Task: estimate the r2SCAN ΔSCF on HSE06 geometries result for a Si atom (bonded to 3 O at 1.61 to 1.63 Å and 1 Si at 2.63 Å; 1.5 Å from the defect's centre; 3.4 Å into the amorphous SiO2 from the interface) at an O vacancy (charge 0; 2.7 Å into the amorphous SiO2 from the interface) in a stack of SiO2 on Si3N4 (remark: atoms' shifts narrowly missed their lab check; one small model of the interface; the frozen core made Si's shifts 12% too large in test molecules; includes this model's interface dipole).
Answer: Si 2p core-electron binding energy shift (ΔCEBE), zeroed at the interior average of the amorphous Si3N4 film without the defect 0.77 eV

Q: What does r2SCAN ΔSCF on HSE06 geometries give for a Si atom (bonded to 4 O at 1.59 to 1.62 Å; 3.4 Å from the defect's centre; 2.4 Å into the amorphous SiO2 from the interface) at interstitial H (charge -1; 0.1 Å into the Si from the interface) in a stack of SiO2 on (110)-oriented Si (remark: atoms' shifts narrowly missed their lab check; one small model of the interface; the frozen core made Si's shifts 12% too large in test molecules)?
A: The Si 2p chemical shift relative to the same atom in the absence of the defect is -0.83 eV.

Task: estimate the PBEsol ΔSCF on HSE06 geometries result for a Si atom (bonded to 3 O at 1.62 to 1.67 Å and 1 Si at 2.51 Å; 1.4 Å from the defect's centre; 2.4 Å into the amorphous SiO2 from the Si/SiO2 interface at the channel's upper face) at an O vacancy (charge 0; 2.2 Å into the amorphous SiO2 from the Si/SiO2 interface at the channel's upper face) in a stack of Hf0.5Zr0.5O2/SiO2 on Si(001) (remark: atoms' shifts narrowly missed their lab check; one small model of the interface; the frozen core made Si's shifts 12% too large in test molecules; includes this model's interface dipole).
Answer: Si 2p binding energy shift with respect to the average in the interior of defect-free silicon 2.89 eV, silicon 2p chemical shift excluding final-state screening, referred to the average photoemission line inside the Si without the defect 1.45 eV and final-state contribution to the Si 2p core-level shift relative to the mean line inside defect-free Si 1.44 eV

Task: estimate the r2SCAN ΔSCF on HSE06 geometries result for a Si atom (bonded to 4 O at 1.59 to 1.64 Å; 2.0 Å into the amorphous SiO2 from the SiO2/HfO2 interface nearest the channel's upper face) in a stack of HfO2/SiO2 on Si(001) (model 2) (remark: atoms' shifts narrowly missed their lab check; one small model of the interface; the frozen core made Si's shifts 12% too large in test molecules; includes this model's interface dipole).
Answer: core-level shift (CLS) of Si 2p from its mean binding energy at interior sites of the silicon layer 4.40 eV